We ran r2SCAN on r2SCAN+rVV10 geometries on the adsorbed product of the step O-H* + AlMe2(OiPr) → O-AlMe(OiPr)* + CH4 on chlorinated α-Al2O3(0001) surface holding 5.1 bridging OH and 5.1 terminal Cl per nm² (surface coverage 0.73 nm⁻²) (remark: the product may have lower forms) and found that its vacuum-level shift upon adsorption (vs. the adsorbate-free surface) is -0.70 eV.
When reacted SiMe3F (split into C3H9Si (on O) and F (on Hf)) on hydroxylated monoclinic HfO2(-111), with 2.3 terminal OH and 2.3 bridging OH per nm² (coverage 0.76 per nm²) is calculated with r2SCAN on r2SCAN+rVV10 geometries (remark: other products may be lower), the vacuum-level shift upon adsorption (vs. the adsorbate-free surface) is -0.44 eV.
We ran r2SCAN on r2SCAN+rVV10 geometries on the adsorbed product of the step O-SiHMe2* + O3 → O-SiMe2(OOOH)* (earlier: SiH2Me2 binds at O-H and loses H as H2) on OH-terminated α-cristobalite SiO2(101) bearing 4.9 single Si–OH groups per square nanometer (surface coverage 0.61 nm⁻²) (remark: the product may have lower forms) and found that its vacuum-level shift upon adsorption (vs. the adsorbate-free surface) is 0.07 eV.